Computed values

| compound | symmetry | case | functional | remark | result | measured |
|---|---|---|---|---|---|---|
| MoCSi | I4mm | - | PET-MAD-S 1.6 (machine-learned potential) | doubtful: the cell is unstable against strain in DFT | isotropic shear modulus μ (Hill approximation) 107.4 GPa; E_Hill 276.5 GPa; elastic constant C11 478.2 GPa; elastic constant C12 186.9 GPa; elastic constant C13 101.6 GPa; elastic constant C33 293.4 GPa | - |
| InYAl2N4 | P-42m | - | PET-OMat-S (machine-learned potential) | - | isotropic shear modulus μ (Hill approximation) 58.55 GPa; E_Hill 154.8 GPa; elastic constant C11 200.9 GPa; elastic constant C12 109.3 GPa; elastic constant C13 119.6 GPa; elastic constant C33 203.9 GPa | - |
| Sn2PbSi5 | P-42m | on the lattice of Sn2GeSi5 | SevenNet-0 (machine-learned potential) | - | isotropic shear modulus μ (Hill approximation) 11.05 GPa; E_Hill 31.77 GPa; elastic constant C11 100.5 GPa; elastic constant C12 77.36 GPa; elastic constant C13 77.36 GPa; elastic constant C33 96.20 GPa | - |
| TiO2(B) | - | - | PBEsol | - | isotropic shear modulus μ (Hill approximation) 64.16 GPa; E_Hill 173.4 GPa; Poisson's ratio (Voigt–Reuss–Hill average) 0.352; vL (polycrystal) 8.654 km/s; polycrystalline transverse sound velocity 4.140 km/s | TiO2 (P42/mnm): Young's modulus = 284.2 GPa (density 4250 kg/m3, read from graph); TiO2 (phase not stated): Poisson's ratio = 0.28 (polycrystal, 298 K); TiO2 (rutile, P42/mnm): shear modulus = 113.1 GPa, longitudinal speed of sound = 9.253 km/s (single crystal, 298 K, Hill average from single-crystal constants, ultrasonic pulse), transverse speed of sound = 5.4 km/s (single crystal) |
| Sc2In3AlN6 | Cm | - | MACE-MPA-0 (machine-learned potential) | - | isotropic shear modulus μ (Hill approximation) 89.22 GPa; E_Hill 226.3 GPa | - |
| L12 PdAu3 | Pm-3m | - | PET-OMat-S (machine-learned potential) | - | isotropic shear modulus μ (Hill approximation) 22.96 GPa; E_Hill 65.39 GPa; elastic constant C11 159.9 GPa; elastic constant C12 135.0 GPa; elastic constant C44 34.53 GPa; Poisson's ratio (Voigt–Reuss–Hill average) 0.424 | - |
| diamond-cubic Ge | Fd-3m | - | Tersoff (force field) | - | isotropic shear modulus μ (Hill approximation) 58.05 GPa; E_Hill 138.7 GPa; elastic constant C11 138.5 GPa; elastic constant C12 44.43 GPa; elastic constant C44 66.83 GPa | shear modulus = 54.5 GPa (isotropic aggregate from single-crystal elastic constants), Young's modulus = 133 GPa (polycrystal, 298 K), C11 = 128.35 GPa (single crystal, 298 K), C12 = 48.23 GPa (single crystal, 298 K), C44 = 68 GPa (cubic) |
| PtCo3Si4 | Pm | - | GFN1-xTB (tight binding) | - | isotropic shear modulus μ (Hill approximation) 67.13 GPa; E_Hill 177.4 GPa; Poisson's ratio (Voigt–Reuss–Hill average) 0.322; vL (polycrystal) 5.822 km/s; polycrystalline transverse sound velocity 2.985 km/s; θD^el 419.7 K | - |